Calculated properties

HSE06@PBE predicts that a (001)-oriented B1 YN surface (7.4 Å thin film) has an electron affinity (EA) of 2.4 eV. DFT (r2SCAN) predicts that a (110)-oriented Si2N2O surface in Cmc2_1 (18.9 Å thin film) has an electron affinity (EA) of 2.6 eV. DFT (PBE) gives a (100) film of SiO2 (about 13 Å thick) an electron affinity (EA) of 4.0 eV. DFT-LDA predicts that the (100) surface of Sr2ZrTiO6 in I4/m (11.1 Å film) has an electron affinity (EA) of 3.4 eV. r2SCAN+D3(BJ) gives a nanosheet of BiSbSe2Te in R3m (1 monolayer) an electron affinity (EA) of 4.6 eV. DFT (r2SCAN) gives a (001)-oriented ScNbO4 surface in I4_1/a (10.6 Å thin film) an electron affinity (EA) of 4.3 eV. BLYP gives a (010)-oriented Ga3As2Sb surface in Cc (3.6 Å thin film) an electron affinity (EA) of 3.2 eV. HSE06@PBE predicts that a (11-20)-oriented K2Pb2PSb surface in P3m1 (6.7 Å thin film) has an electron affinity (EA) of 2.9 eV.